DFT results

## monoclinic ZrO2 [P21/c], Ga on Zr's site, charge 0, spin 1/2, about C1 symmetry, nucleus: Zr with 7 O at 2.03 to 2.28 Å, 2.28 Å from the atom with the most spin
DD-PBE0 on HSE06 geometries results
remark: a lower, rearranged state exists; the sign means little, as η is near 1
quadrupole coupling eQVzz/h of ⁹¹Zr: -27.1 MHz